Calculated properties

Compound; Case; Functional; Remark; ¹⁷O quadrupole coupling C_Q (eQV_zz/h) [MHz]
amorphous mixed oxide of indium, gallium and zinc in the atomic proportions 2:3:1; O atom (bonded to 1 In, 1 Ga and 2 Zn at 1.88 to 2.13 Å), quenched, defect-free, sample ID 1; r2SCAN with semicore states; "such values missed their lab check; a learned potential made the glass"; 2.80
amorphous mixed oxide of indium, gallium and zinc in the atomic proportions 10:1:1; O atom (bonded to 3 In and 1 Ga at 1.89 to 2.22 Å), quenched, defect-free, sample ID 1; r2SCAN with semicore states; "such values missed their lab check; a learned potential made the glass"; -1.82
low-density non-crystalline InGaZnO₄ (mass density 5.24 g/cm³); O atom (bonded to 1 In and 2 Ga at 1.83 to 2.07 Å), quenched, defect-free, sample ID 4; HSE06 on r2SCAN geometries; "such values missed their lab check; a learned potential made the glass"; 4.93
amorphous mixed oxide of indium, gallium and zinc in the atomic proportions 3:1:2; O atom (bonded to 2 In and 2 Zn at 1.96 to 2.16 Å), quenched, defect-free, sample ID 4; LAK on r2SCAN geometries; "such values missed their lab check; a learned potential made the glass"; -0.75